Simulation summary

At the GGA-PBEsol level, Nb2HfSi6 (space group C222) shows a cell volume per atom of 14.8 Å³ per atom.